First-principles data

Calculations on TaNbVO6 (Cm) (spins up-up-down) with DFT-r2SCAN yield a magnetic moment of 0.11 μB/atom.
Calculations on orthorhombic Li₂AuTaSe₂S₂ (Fmm2) (on the lattice of Li2AgTaSe2S2) with GW (G₀W₀@HSE06) yield a calculated smallest direct gap of 2.197 eV.
Calculations on tetragonal Pb₂Ca₂Sb₂Se (I4/mmm) with SevenNet-0 (machine-learned potential) (remark: doubtful: it relaxed to a cell whose proportions differ from the given one's by over 8%; without LO-TO splitting) yield a highest zone-center phonon of 300 cm-1.
Calculations on rhombohedral CaAu₄P₂ (R3̄m) with PET-MAD-S 1.6 (machine-learned potential) yield an elastic constant C44 of 15.32 GPa, a Poisson's ratio (Hill average) of 0.391, a longitudinal speed of sound in a polycrystal of 3.137 km/s, a transverse speed of sound in a polycrystal of 1.326 km/s and an elastic Debye temperature of 167.1 K.